Task: estimate the DFT (r2SCAN) result for orthorhombic Ge4 Y3 (space group Cmcm, #63).
Answer: net magnetic moment μ 0.0 μB/atom

Q: What does DFT (r2SCAN) give for hexagonal Ga1 O2 Rb1 (space group P-62c, #190)?
A: The net magnetic moment μ is 0.0 μB/atom.

Task: estimate the DFT (r2SCAN) result for cubic Ag1 S1 Sb1 Se1 (space group F-43m, #216).
Answer: net magnetic moment μ 0.0 μB/atom

Task: estimate the DFT (r2SCAN) result for KNi3Pb5 (space group P6/mmm).
Answer: net magnetic moment μ 0.0 μB/atom

Q: What does vdW-DF3-opt2 give for Ga9As7S2Cl2 (space group Cmc21)?
A: The net magnetic moment μ is 0.0 μB/atom.

Task: estimate the rev-vdW-DF2 result for Bi2Sb2Te3 (space group R-3m).
Answer: net magnetic moment μ 0.0 μB/atom

Q: What does DFT (r2SCAN) give for rhombohedral Be1 Ga2 Pt2 Si1 (space group R3m, #160)?
A: The net magnetic moment μ is 0.0 μB/atom.

Task: estimate the DFT (PBEsol) result for cubic ordered PdIn0.75Ga0.25 (space group Im-3m, #229).
Answer: net magnetic moment μ 0.0 μB/atom

Q: What does r2SCAN+rVV10 give for orthorhombic calcium dibromide (CaBr2) (space group Pnma, #62)?
A: The net magnetic moment μ is 0.0 μB/atom.

Q: What does DFT (r2SCAN) give for hexagonal H1 Lu3 Si5 (space group P-62m, #189)?
A: The net magnetic moment μ is 0.0 μB/atom.

Task: estimate the r2SCAN+rVV10 result for hexagonal Cd1 Cs1 Sb1 (space group P63/mmc, #194).
Answer: net magnetic moment μ 0.0 μB/atom

Task: estimate the DFT (r2SCAN) result for rhombohedral ordered BaMg1.5Cd0.5 (space group R-3m, #166).
Answer: net magnetic moment μ 0.0 μB/atom

Task: estimate the DFT (r2SCAN) result for rhombohedral Na1 P1 Pb1 (space group R3m, #160).
Answer: net magnetic moment μ 0.0 μB/atom

Q: What does r2SCAN+rVV10 give for hexagonal As1 Ba1 Ir1 (space group P63/mmc, #194)?
A: The net magnetic moment μ is 0.0 μB/atom.

Q: What does DFT (r2SCAN) give for LiRuRhGe (space group F-43m)?
A: The net magnetic moment μ is 0.0 μB/atom.

Q: What does DFT (r2SCAN) give for NbSb (space group P-6m2)?
A: The net magnetic moment μ is 0.0 μB/atom.

Task: estimate the DFT (r2SCAN) result for KCN (space group Imm2).
Answer: net magnetic moment μ 0.0 μB/atom

Task: estimate the DFT (r2SCAN) result for monoclinic Mo1 O6 Rb1 V1 (space group Cc, #9).
Answer: net magnetic moment μ 0.0 μB/atom

Q: What does DFT (r2SCAN) give for cubic Ac1 Au2 In1 (space group Fm-3m, #225)?
A: The net magnetic moment μ is 0.0 μB/atom.

Q: What does rev-vdW-DF2 give for Li2MgCdSb2 (space group I-42d)?
A: The net magnetic moment μ is 0.0 μB/atom.

Task: estimate the hybrid DFT (HSE06) result for tetragonal As1 Ca2 S2 Sc1 (space group I4/mmm, #139).
Answer: net magnetic moment μ 0.0 μB/atom

Q: What does r2SCAN+rVV10 give for sodalite-type Li4Al3Si3O12Cl?
A: The net magnetic moment μ is 0.0 μB/atom.

Task: estimate the r2SCAN+D4 result for trigonal Cd1 Ge1 P2 S6 (space group P3, #143).
Answer: net magnetic moment μ 0.0 μB/atom

Task: estimate the DFT (r2SCAN) result for tetragonal H5 K2 Pd1 (space group I4/mmm, #139).
Answer: net magnetic moment μ 0.0 μB/atom

Q: What does r2SCAN+D4 give for orthorhombic niobium oxydibromide (NbOBr2) (space group Imm2, #44)?
A: The net magnetic moment μ is 0.0 μB/atom.

Task: estimate the DFT (r2SCAN) result for Ca2HfTaN4 (space group R-3m).
Answer: net magnetic moment μ 0.0 μB/atom

Task: estimate the r2SCAN+rVV10 result for orthorhombic diarsenic trisulfide (As2S3) (space group Cmc21, #36).
Answer: net magnetic moment μ 0.0 μB/atom

Task: estimate the DFT (PBEsol) result for rhombohedral strontium hexafluoroplumbate(IV) (SrPbF6) (space group R-3, #148).
Answer: net magnetic moment μ 0.0 μB/atom

Task: estimate the DFT (PBEsol) result for hexagonal C1 Nb1 Ti1 Tl1 (space group P-6m2, #187).
Answer: net magnetic moment μ 0.0 μB/atom

Q: What does r2SCAN+rVV10 give for tetragonal Cu1 Nb1 Ti1 (space group I4mm, #107)?
A: The net magnetic moment μ is 0.2 μB/atom.

Q: What does rev-vdW-DF2 give for trigonal Be1 Br1 I1 (space group P3m1, #156)?
A: The net magnetic moment μ is 0.0 μB/atom.

Task: estimate the r2SCAN+rVV10 result for Ca3PbF4 (space group P4/mmm).
Answer: net magnetic moment μ 0.0 μB/atom